With DFT-r2SCAN, we obtain for interstitial Cu in Mg2Ti3Se8 in P213 (remark: may include the filling of a band) a binding energy (BE) of one additional Cu atom of 0.00 eV.